With GGA-PBEsol, we obtain for TiGaB (space group P-6m2) (biaxial ε∥ = -1%, (0001) plane) a density of electronic states g(E) within roughly 0.2 eV on either side of the Fermi level of 0.150 states/eV per atom, an average electron speed at the Fermi level of 3.018 10⁵ m/s, a total energy per atom referenced to zero strain of 3.340 meV per atom and a mean in-plane stress (negative in compression) of -4.692 GPa.